Crystal  Symmetry  Theory  Remark  Maximum zone-center phonon frequency (no LO-TO splitting) [cm-1]
Ga6Se5S  #156  MACE-MPA-0+D3(BJ) (machine-learned potential)  without LO-TO splitting  314